Computed values

[r2SCAN+D3(BJ)] CuAl2O4 [Fd-3m]: electronic DOS in a window of about ±0.4 eV centered on the Fermi energy = 0.425 states/eV per atom, DOS spin polarization near EF = -96.54 %, largest single-site spin moment (m_max) = 0.666 μB
[DFT (r2SCAN)] CuInCr4S8 [F-43m], Sn substituting for Cr, 1 in 8: electronic DOS in a window of about ±0.4 eV centered on the Fermi energy = 0.124 states/eV per atom, DOS spin polarization near EF = 0.71 %, net magnetic moment of the simulation cell (spin only) = 20.04 μB, largest single-site spin moment (m_max) = 3.014 μB
[r2SCAN+SOC] ordered LaAl₀.₅Ga₀.₅ [Cmcm]: electronic DOS in a window of about ±0.4 eV centered on the Fermi energy = 0.577 states/eV per atom, LaAl–LaGa mixing energy (Cmcm endmembers as reference) = -32.28 meV atom⁻¹
[hybrid DFT (HSE06)] Sc₂C [P-3m1], Ta substitutional on Sc, 1 in 18: electronic DOS in a window of about ±0.4 eV centered on the Fermi energy = 0.571 states/eV per atom